At the r2SCAN level, Mg2NiRhSb2 (space group #72) shows a mean atomic volume of 18.9 Å^3/atom. According to r2SCAN, Ca2Au2Ge (space group #15) has a mean atomic volume of 22.4 Å^3/atom. According to r2SCAN+rVV10, Na2AgYBr6 (space group #146) has a mean atomic volume of 29.2 Å^3/atom. At the r2SCAN level, HfPt6Ga (space group #123) shows a mean atomic volume of 15.5 Å^3/atom. According to r2SCAN, FeNi2Au (space group #47) has a mean atomic volume of 12.7 Å^3/atom. At the r2SCAN level, K3Ca2PdO6 (space group #12) shows a mean atomic volume of 14.7 Å^3/atom. At the r2SCAN+rVV10 level, PoI (space group #12) shows a mean atomic volume of 41.0 Å^3/atom. At the r2SCAN+rVV10 level, Rb3La3USe8 (space group #166) shows a mean atomic volume of 35.3 Å^3/atom. According to r2SCAN+rVV10, RbKNaBr3 (space group #11) has a mean atomic volume of 34.0 Å^3/atom. At the r2SCAN level, CaRh2GaGe (space group #107) shows a mean atomic volume of 18.0 Å^3/atom. At the r2SCAN+rVV10 level, La5YAs6 (space group #12) shows a mean atomic volume of 28.6 Å^3/atom. According to r2SCAN+U, TlCeIn2Br6 (space group #146) has a mean atomic volume of 40.0 Å^3/atom.